Calculated properties

PBEsol (partly with r²SCAN force constants) + T-matrix and Boltzmann transport run on 4H-carborundum, point defect Y_C, off-center Y_C at the k site of the 4H polytype, q = +2, 1 unpaired electron, 1×10²⁰ defects cm⁻³, without phonon-carrier scattering, isotropic average (remark: the same calculation in r2SCAN missed its lab check on dopants that give free carriers; the defect's scattering is probably a little low; leaves out scattering by the defect's spin or reorientation; from a small supercell, whose images affect the defect strongly) finished: kL (T = 300 K, boundary scattering length 20 nm) = 19.4 W/(m K), kL (T = 300 K, boundary scattering length 100 nm) = 33.9 W/(m K), kL (T = 300 K, boundary scattering length 1000 nm) = 48.7 W/(m K)